Computed values

- trigonal Cr2Se3S (space group P3m1): r²SCAN+rVV10 11 component of the elastic stiffness tensor in Voigt notation 129 GPa, 12 component of the elastic stiffness tensor in Voigt notation 38.1 GPa, 13 component of the elastic stiffness tensor in Voigt notation 13.4 GPa, 33 component of the elastic stiffness tensor in Voigt notation 35.6 GPa, 44 component of the elastic stiffness tensor in Voigt notation 7.7 GPa, 14 component of the elastic stiffness tensor in Voigt notation 0.5 GPa
- cubic Rh7Zn (space group Fm-3m): r²SCAN shortest Rh–Rh distance 2.68 angstrom, first-neighbor distance r(Rh–Zn) 2.68 angstrom
- tetragonal YCoIn4Ga (space group P4/mmm): r²SCAN Y-4d N(EF) per eV per Y atom 0.40, Co-3d N(EF) per eV per Co atom 0.74, In-5s N(EF) per eV per In atom 0.044, In-5p N(EF) per eV per In atom 0.20, Ga-4s N(EF) per eV per Ga atom 0.040, Ga-4p N(EF) per eV per Ga atom 0.22
- V4Rh4Ir5 (space group I4/m): r²SCAN DOS(EF) 0.83 per eV per atom
- rhombohedral RbErSeS (space group R3m): r²SCAN+rVV10 hole effective mass mh* in the (001) plane 0.55 m_e, effective hole mass along the crystallographic c axis 4.4 m_e
- monoclinic BaMnSe2 (space group P21/c): r²SCAN+rVV10 number of 5p electrons per barium atom in filled states 6.0, occupied Ba 5p band centre relative to the VBM -12.32 eV, number of 3d electrons per manganese atom in filled states 5.4, occupied Mn 3d band centre relative to the VBM -2.42 eV, number of 4p electrons per selenium atom in filled states 5.3, occupied Se 4p band centre relative to the VBM -1.74 eV
- orthorhombic LaYPtAu (space group Amm2): r²SCAN density of states at the Fermi energy including spin-orbit interaction 0.62 per eV per atom
- orthorhombic Ni3Cu2Ga8 (space group Cmmm): r²SCAN CIELAB lightness L* 79, CIE 1976 a* coordinate 2, b* (CIELAB color) 0.00, C*ab 2
- ThH2I2 (space group R-3m): r²SCAN shifted to the HSE06 gap+SOC real part of the refractive index at 589 nm with the electric field perpendicular to c 2.59, n (E ∥ c, λ = 589 nm) 2.57
- NaGeWO5 (space group C2/c): r²SCAN+U first-neighbor distance r(Ge–O) 1.75 angstrom, first-neighbor distance r(W–O) 1.92 angstrom, first-neighbor distance r(Na–O) 2.38 angstrom
- cubic ZrFe4Pt (space group F-43m): r²SCAN principal EFG component Vzz at the Zr site 0.00 ×10²¹ V/m², principal EFG component Vzz at the Fe site -5.93 ×10²¹ V/m², EFG asymmetry parameter η at the Fe site 0.00, principal EFG component Vzz at the Pt site 0.00 ×10²¹ V/m²
- monoclinic Sr2Cu2TeO6Br2 (space group P21/c): r²SCAN shifted to the HSE06 gap refractive index extrapolated to infinite wavelength 1.83, high-frequency relative permittivity 3.36, index of refraction at 589 nm 1.87, birefringence in the long-wavelength limit 0.127, Δn(589 nm) 0.157, Abbe's number 26